At the r²SCAN+U+rVV10 level, CsW₃Cl₉ in P3̄, trigonal (at 600 K) shows an a-axis lattice thermal conductivity of 0.34 W/(m K), a κL along b of 0.34 W/(m K) and a κL,c of 0.32 W/(m K).